DFT results

At the r²SCAN+U level, MnCmO4 (I4_1/amd, No. 141) shows a hole mass (in the ab plane) of 8.4 m_e and a hole mass (along c) of 1.7 m_e.
According to r²SCAN+rVV10, Ag2HgS4Sn (Pmn2_1, No. 31) has a hole mass (along a) of 0.31 m_e, a hole mass (along c) of 1.8 m_e and a hole mass (along b) of 2.0 m_e.
At the r²SCAN+U level, Mn3O24P6W (R3, No. 146) shows a hole mass (in the ab plane) of 25 m_e and a hole mass (along c) of 9.9 m_e.
According to r²SCAN+rVV10, C6H4AgNO2 (P2_1/c, No. 14) has a hole mass (at 5° from [10−1]) of 2.5 m_e, a hole mass (at 6° from [101]) of 3.6 m_e and a hole mass (along b) of 13 m_e.
According to r2SCAN meta-GGA, Na2CuAlF7 (Imma) has a hole mass (along b) of 2.5 m_e and a hole mass (along c) of 5.0 m_e.
At the r²SCAN+rVV10 level, C13H9ClN4OS (P-1, No. 2) shows a hole mass (at 19° from a) of 11 m_e and a hole mass (at 20° from the normal to the ac plane) of 24 m_e.
At the r²SCAN+U level, Fe2O6ScTi (R3, No. 146) shows a hole mass (in the ab plane) of 22 m_e and a hole mass (along c) of 22 m_e.
At the r2SCAN meta-GGA level, F3O2Tc2 (C2/c, No. 15) shows a hole mass (along c) of 1.4 m_e, a hole mass (along b) of 2.9 m_e and a hole mass (normal to the bc plane) of 48 m_e.
At the r²SCAN+rVV10 level, ordered AgInTe0.5Se1.5 (C2, No. 5) shows a hole mass (at 3° from the normal to the bc plane) of 0.32 m_e, a hole mass (along b) of 0.65 m_e and a hole mass (at 3° from c) of 0.72 m_e.
According to r2SCAN meta-GGA, RbS8Sc5 (C2/m, No. 12) has a hole mass (at 6° from a) of 0.50 m_e, a hole mass (along b) of 0.63 m_e and a hole mass (at 6° from the normal to the ab plane) of 4.4 m_e.
According to r2SCAN meta-GGA, ordered Cs1.5K0.5NO3 (P-3m1, No. 164) has a hole mass (in the ab plane) of 40 m_e.
At the r²SCAN+rVV10 level, Cs2SnSe3 (C2/m) shows a hole mass (along b) of 0.87 m_e, a hole mass (at 16° from c) of 3.4 m_e and a hole mass (at 16° from the normal to the bc plane) of 6.1 m_e.
At the r²SCAN+rVV10 level, AsHSi (Pm, No. 6) shows a hole mass (at 22° from the normal to the bc plane) of 0.41 m_e, a hole mass (along b) of 1.1 m_e and a hole mass (at 11° from [10−1]) of 1.6 m_e.
According to r²SCAN+rVV10, KNa2RuCl6 (R3) has a hole mass (in the ab plane) of 9.9 m_e and a hole mass (along c) of 7.0 m_e.
According to r²SCAN+rVV10, GaInSe5Sr2 (Cmc2_1, No. 36) has a hole mass (along c) of 0.94 m_e, a hole mass (along a) of 1.5 m_e and a hole mass (along b) of 2.4 m_e.
At the r2SCAN meta-GGA level, InSiO3 (P-31m) shows a hole mass (in the ab plane) of 2.9 m_e and a hole mass (along c) of 0.26 m_e.